DFT results

We ran LDA on Ti3Mo2WSe12 (P-62m) and found that its computed electronic band gap is 0.00 eV. We ran HSE on a two-dimensional crystal of Ge3H (F substituted for the outermost H atoms) and found that its computed electronic band gap is 0.93 eV. When SrB6 (Pm-3m) is calculated with r²SCAN, the V/N is 10.5 Å³ per atom. We ran vdW-DF-cx on BiSbBr6 (C2) and found that its mh* (harmonic average over directions) is 2.153 m₀. We ran GGA-PBEsol on Pb substituting for Ga (site 2 of 3) in Ga3Al2Sb5 (Cm) (1 in 9) and found that its substitutional energy is 1.11 eV. When the (10-10) surface plane of beta-CuCl (6.6 Å thick layer) is calculated with GGA-PBEsol (remark: doubtful: it includes the strain energy of another functional's geometry), the surface energy γ is 0.03 J/m^2. We ran GGA-PBEsol on a (110)-oriented slab of BN (~8 Å thick) and found that its unit-cell parameter a is 2.551 Å, its b is 3.607 Å, its average nearest-neighbor distance is 1.510 Å and its vertical height h between the lowest and highest atoms is 6.371 Å. We ran PW91 on LiGaS2 (P-3m1) and found that its computed lowest direct bandgap is 2.071 eV. Experimentally, LiGaS2 (Pna21) has a band gap of 4.15 eV. We ran r²SCAN on a neutral As vacancy (next to 4 In) in In3GaP2As2 (Pmm2) (32-atom cell) (remark: doubtful: the moment doesn't fit the electron count, so bands are partly filled on this k-mesh) and found that its computed gap between the highest occupied and lowest unoccupied levels is 0.000 eV. We ran GGA-PBEsol on Si2CGe (P3m1) and found that its average DOS within approximately ±0.4 eV of the Fermi level is 0.237 states/eV per atom. When the (111) surface of L12 TiPt3 (Pm-3m) (13.5 Å film) is calculated with r2SCAN+SOC, the computed electronic band gap is 0.00 eV. We ran rVV10 on the (11-20) surface of PbSnSSe (R3m) (10.5 Å film) and found that its IP is 4.44 eV. When neutral interstitial silicon in ZnSiN2 (P3m1) (supercell size: 36 atoms, reference: pure elements) is calculated with WC (remark: doubtful: it includes the strain energy of another functional's geometry), the E_form is 3.31 eV. When a neutral vacancy on the tantalum sublattice in Ta2O5 (Cmmm) (42-atom simulation cell, +1.5% equibiaxial strain parallel to (001)) is calculated with GGA-PBE, the average outward relaxation of the first-neighbor shell around the defect is 0.176 Å and the largest host-atom relaxation distance is 0.919 Å. We ran r²SCAN on the (0001) surface plane of D019 Mg3Sn (12.9 Å thick layer) (remark: doubtful) and found that its average DOS within approximately ±0.2 eV of the Fermi level is 0.379 states/eV per atom. When WMo3SeTe7 (Pm) is calculated with PBE+D3(BJ), the unit-cell parameter a is 6.240 Å, the b is 3.441 Å, the lattice parameter c is 13.22 Å, the density is 8.449 g/cm3, the average nearest-neighbor distance is 2.702 Å and the interaxial angle β in the conventional cell is 92.05 deg. We ran GGA-PBE on the (010) surface plane of Ni2GeSi (Pmn2_1) (5.3 Å thick layer) and found that its work function φ is 4.67 eV. When aluminum substituting for gallium in GaP (I-4m2) (+2.4% biaxial strain in the (001) plane, 1/16 doping) is calculated with LDA (remark: doubtful: it includes the strain energy of another functional's geometry), the substitutional energy is -0.41 eV. When a two-dimensional crystal of AlBN2 is calculated with GGA-PBEsol, the IP is 5.32 eV. When the (11-20) surface plane of pilsenite (Bi4Te3) (11.1 Å thick layer) is calculated with MACE-MPA-0 (machine-learned potential), the surface energy γ is 0.35 J/m^2. When the (010) surface plane of Pb3GeSn2 (Imm2) (13.9 Å thick layer) is calculated with PBE+D3(BJ) (remark: doubtful), the average DOS within approximately ±0.2 eV of the Fermi level is 0.267 states/eV per atom. We ran GGA-PBEsol on the (110) surface plane of Sc3Ga2N5 (I4/mmm) (8.8 Å thick layer) and found that its average nearest-neighbor distance is 2.124 Å, its extent of the slab's atomic coordinates along the surface normal is 6.597 Å and its minimum nearest-neighbour distance is 2.063 Å. We ran revPBE on the (10-10) surface plane of ZrN (P6_3/mmc) (5.5 Å thick layer) and found that its work function φ is 3.20 eV. Experimentally, ZrN (Fm-3m) has a work function of 3.9 eV. When NbP2 (C2/m) is calculated with GGA-PBEsol, the formation energy per atom is -0.80 eV per atom.